Simulation summary

Rb2CaSn2Se4 (space group No. 12), (010) facet, film 8.3 angstroms in thickness | HSE | electron affinity 2.7 eV
BaAgSbSe3 (space group P21/m), (010) surface, 4.2 Å film | optB88-vdW | electron affinity 3.0 eV
BeZnTe2 (space group Pna21), (010) surface, 12.4 Å film | r²SCAN | electron affinity 3.1 eV
Ba3In2Bi4, (010) surface slab, ca. 7 Å thick, in the ordered crystal's own setting | WC | electron affinity 3.2 eV
4H-lead iodide, 2D form, 4-layer-thick film | HSE06@PBE | electron affinity 3.7 eV
GeSi2 (space group No. 141), (110) facet, 9.6 Å thick hydrogen-passivated film | r2SCAN+rVV10 | electron affinity 3.6 eV
Ac4CoCl5 (space group No. 71), (100) facet, film 8.0 angstroms in thickness | r2SCAN+rVV10 | electron affinity 2.6 eV
CdI2-type calcium iodide, 2D form, layer number N = 1 | HSE12 | electron affinity 2.2 eV